Calculated properties

- Al2SSe2 [I4_1md]: TASK electron effective mass m* 0.38 m0
- GaAl4PSb4 [R3m], (0001) biaxial strain, ε = +3%: r²SCAN average volume per atom 28.7 Å^3/atom
- Nb5Al [Cmmm]: PBEsol+DMFT calculated electronic band gap 0.00 eV
- Sc2GaAlN4 [I-4], (001) biaxial strain, ε = +2.4%: WC calculated minimum direct energy gap 2.903 eV
- La2Rh2Ag [P2/m], under biaxial strain of +2.4% in the (001) plane, other dimensions fixed: HSE12s N(E) within ~0.2 eV of EF 0.470 states/eV per atom
- Hf3CN2 [I4/mmm]: GGA-PBEsol N(E) within ~0.2 eV of EF 0.237 states/eV per atom, polycrystalline shear modulus in the Voigt-Reuss-Hill approximation 196.4 GPa, Hill Young's modulus EH 477.4 GPa, elastic stiffness constant C11 533.4 GPa, elastic stiffness constant C12 201.1 GPa, elastic stiffness constant C13 112.3 GPa
- anti-CdI2-type Ti2O: optB88-vdW N(E) within ~0.2 eV of EF 0.351 states/eV per atom, Fermi velocity averaged over the Fermi surface 3.839 10⁵ m/s, direction-averaged Drude plasma frequency 3.607 eV, ωp (basal plane) 2.988 eV, Drude plasma frequency for light polarized along c 4.603 eV, ⟨ρλ⟩ (orientational average) 16.63 10⁻¹⁶ Ω m²
- BaZnO2 [P3_121], -1% [1-100] uniaxial strain: rigid-ion Morse (force field) lowest zone-center optical phonon frequency (negative if imaginary) 87.68 cm^-1